DFT results

Task: estimate the PBEsol (partly with r2SCAN force constants) + T-matrix and Boltzmann transport result for Zn on the Si site in 3C-SiC [F-43m, cubic] (1×10²⁰ cm⁻³ of defects in the -2 charge state, neglecting phonon-carrier scattering) (remark: the same calculation in r2SCAN missed its lab check on dopants that give free carriers).
Answer: mean phonon-defect scattering rate from the mass change alone (2 THz) 0.15 ns⁻¹, mean phonon-defect scattering rate from the mass change alone (3 THz) 0.97 ns⁻¹, mean phonon-defect scattering rate from the mass change alone (4 THz) 4.5 ns⁻¹, mean phonon-defect scattering rate from the mass change alone (6 THz) 77 ns⁻¹, mean phonon-defect scattering rate from the mass change alone (8 THz) 95 ns⁻¹ and mean phonon-defect scattering rate from the mass change alone (12 THz) 45 ns⁻¹